First-principles data

- BaPd2Cd (Pmmn): SevenNet-l3i5 (machine-learned potential) volume 26.3 Å³ per atom